Computed values

We ran r²SCAN on barium iridium tin germanide (BaIrSnGe) [P4/nmm] and found that its volume-normalised absorption cross-section of a small spherical particle in water over 400–700 nm is 21 μm²/μm³ and its volume-normalised absorption cross-section of a small spherical particle in water over 700–1350 nm is 5.9 μm²/μm³.
When ytterbium silver antimonide (YbAgSb) [Pnma] is calculated with r²SCAN, the Vzz at the Ag nucleus is -1.88 ×10²¹ V/m², the asymmetry parameter of the electric field gradient at Ag is 0.66, the Vzz at the Sb nucleus is 16.8 ×10²¹ V/m², the asymmetry parameter of the electric field gradient at Sb is 0.56, the magnitude of CQ(Sb) is 221 MHz and the highest ν_NQR(Sb) is 62.9 MHz.
We ran r²SCAN on intermetallic CoNi9Pt2 [P4/mmm] and found that its magnetic moment per atom is 0.8 μB per atom.
When manganese chromium oxide (MnCrO3) [P-1] is calculated with r2SCAN+U, the elastic stiffness C11 is 335 GPa, the elastic stiffness C12 is 151 GPa, the elastic stiffness C13 is 153 GPa, the elastic stiffness C22 is 301 GPa, the elastic stiffness C23 is 143 GPa and the elastic stiffness C33 is 318 GPa.
When Zr6AuAl [P4/mmm] is calculated with r²SCAN, the interband imaginary permittivity ε″ at 0.5 eV is 76, the interband imaginary permittivity ε″ at 0.75 eV is 65, the interband imaginary permittivity ε″ at 1 eV is 49, the interband imaginary permittivity ε″ at 1.25 eV is 41, the interband imaginary permittivity ε″ at 1.5 eV is 33 and the interband imaginary permittivity ε″ at 2 eV is 20.
We ran r²SCAN on Y6N3SeS2 [C2/m] and found that its N_4d(EF) of Y in states/(eV·Y atom) is 0.56, its N_2p(EF) of N in states/(eV·N atom) is 0.066, its N_4p(EF) of Se in states/(eV·Se atom) is 0.078 and its N_3p(EF) of S in states/(eV·S atom) is 0.071.
When erbium palladium phosphide (ErPdP) [Pnma] is calculated with r²SCAN, the percentage of solar radiation absorbed by an opaque slab is 56 %, the light transmittance τv of a 10 nm layer is 24 %, the hyperbolic bandwidth is 0.00 eV and the avg. Im ε_inter for λ from 800 to 2500 nm is 9.9.
We ran r2SCAN shifted to the HSE06 gap on monoclinic Al2Nd4O9 and found that its n (E ∥ c, λ = 589 nm) is 1.86, its nb(589 nm) is 1.87 and its refractive index n at 589 nm for polarisation normal to (100) is 1.88.
When Ca3Cu4Ga2 [C2/m] is calculated with r²SCAN, the E_form is -0.2 eV per atom.
We ran r2SCAN with spin–orbit coupling on barium gallium tin oxide (Ba3Ga2SnO8) [P-3m1] and found that its valence-band spin-splitting energy is 0.00 meV, its valence-band spin-splitting constant is 0.00 eV Å, its conduction-band spin splitting is 0.00 meV and its coefficient α of the linear-in-k spin splitting in the conduction band is 0.00 eV Å.
When C10H10O4 [P-1] is calculated with r2SCAN+rVV10, the electron density-of-states effective mass is 9.8 m₀, the NC (300 K) is 7.7e+20 per cm³, the energy offset of the second conduction band from the first is 0.29 eV, the effective mass of holes is 6.6 m₀, the hole DOS mass mdh is 9.5 m₀ and the effective density of states at the valence band edge at room temperature is 7.3e+20 per cm³.
We ran r²SCAN on ordered ScTe0.25Se0.75 [Pmmm] and found that its volume per atom is 22 Å3/atom.